| Formula | Space group | Theory | Result |
|---|---|---|---|
| Rb₂WI₂Br₄ | I4/mmm, no. 139 | r²SCAN+U+rVV10 | electron DOS effective mass 2.4 mₑ; effective density of states in the conduction band at 300 K 9.5e+19 cm⁻³; separation between the lowest conduction band and the next one of the same spin 1.04 eV; hole effective mass 2.0 mₑ; DOS effective mass m*_DOS (holes) 5.3 mₑ; NV (300 K) 3.1e+20 cm⁻³ |
| TiSe2 | P63mc | r²SCAN+rVV10 | volume-normalised absorption cross-section of a small spherical particle in water over 400–700 nm 15 μm²/μm³; volume-normalised absorption cross-section of a small spherical particle in water over 700–1350 nm 3.5 μm²/μm³ |
| Sc2ZrAl | I-4m2 | DFT (r2SCAN) | ωp 2.01 eV; RMS Fermi velocity 2.43 ×10⁵ m/s; ρ0λ product 31.7 ×10⁻¹⁶ Ω m²; lowest plasma frequency ωp 1.96 eV; max. plasma freq. 2.10 eV; ρ × λ (best axis) 31.3 ×10⁻¹⁶ Ω m² |
| α-Rb₂C₂O₄ | - | r²SCAN shifted to the HSE06 gap | lowest photon energy with direct absorption coefficient α_dir ≥ 1 μm⁻¹ 6.13 eV; calculated absorption onset energy minus bandgap 0.09 eV; lowest photon energy with direct absorption coefficient α_dir ≥ 10 μm⁻¹ 7.19 eV; absorption coefficient at 589 nm from direct transitions 0.00 per μm; ideal solar cell efficiency η (thickness L = 0.5 μm, direct absorption) 0.0 % |
| Y₈Sn₃AsTe₄ | R3̄m, no. 166 | r²SCAN+rVV10 | volume-normalised absorption cross-section of a small spherical particle in water over 400–700 nm 14 μm²/μm³; volume-normalised absorption cross-section of a small spherical particle in water over 700–1350 nm 5.6 μm²/μm³ |
| SrPt(PO₄)₂ | C2/c, no. 15 | DFT (r2SCAN) | B/G ratio 1.83; longitudinal elastic wave velocity (vl) 5.27 km/s; speed of sound (transverse waves) 2.96 km/s; average acoustic velocity 3.29 km/s; Debye temperature θD 419 K; κ_min 1.1 W/m-K |
| MgSc₂I₆ | C2/m, no. 12 | hybrid DFT (HSE06) | largest sphere-integrated Sc moment magnitude 0.60 μB |
| Ga₂AlCrS₆ | C2/c, no. 15 | DFT (r2SCAN) | elastic constant C44 58.6 GPa; elastic constant C55 49.2 GPa; elastic constant C66 38.1 GPa; elastic constant C15 2.5 GPa; elastic constant C25 13.2 GPa; elastic constant C35 -15.2 GPa |